First-principles data

Crystal	Symmetry	Method	Calculated band gap [eV]
Tl2Te	P-3m1	HSE06 hybrid DFT	0.3